| Formula | Case | Method | Remark | ⁷¹Ga QCC (C_Q) [MHz] |
|---|---|---|---|---|
| a-InGaZnO (In:Ga:Zn = 4:2:3) | Ga atom (bonded to 5 O; 3.50 Å from the defect) at an O vacancy holding one H (charge +1; as H on metal; the missing O was bonded to 3 In; nearest metals In at 2.0 Å, In at 2.2 Å, In at 2.2 Å, Ga at 3.0 Å and Zn at 3.1 Å) | LAK on r2SCAN geometries | such values missed their lab check; a learned potential made the glass | 13.1 |
| amorphous InGaZnO4 | Ga atom (bonded to 4 O; 3.39 Å from the defect) at an O vacancy (charge +2; the missing O was bonded to 2 In and 1 Ga; nearest metals In at 2.3 Å, In at 2.5 Å, Ga at 3.0 Å, In at 3.2 Å and Ga at 3.4 Å) | HSE06 on r2SCAN geometries | such values missed their lab check; a learned potential made the glass | -18.2 |